Calculated properties

HSE06 predicts that the carbon–lanthanum complex (C_Al–La_Al) in alpha-Al₂O₃ (charge -2, spin 1/2, about C1 symmetry, nucleus: Al with 3 O at 1.80 to 1.88 Å and 1 C at 2.11 Å, 2.11 Å from the atom with the most spin) has an aluminum-27 nuclear quadrupole coupling eQV_zz/h of 5.76 MHz, a ηQ of 0.63, a Voronoi spin population of the atom of 0.016 electrons, a s-projected spin magnetization within the atom's PAW sphere of 0.003 electrons, a site-projected net spin of p character (PAW sphere) of 0.005 electrons and a d-orbital spin population in the atom's PAW sphere of 0.004 electrons.